GGA-PBEsol run on Pt6SiGe3 (C2/m, no. 12) finished: mean interatomic distance between germanium and its 7 nearest neighbouring atoms = 2.569 Å, mean interatomic distance between silicon and its 7 nearest neighbouring atoms = 2.558 Å
GGA-PBEsol run on Li4Ga4Al2SnGe (Cm, no. 8) finished: mean interatomic distance between germanium and its 7 nearest neighbouring atoms = 2.686 Å, mean interatomic distance between tin and its 7 nearest neighbouring atoms = 2.795 Å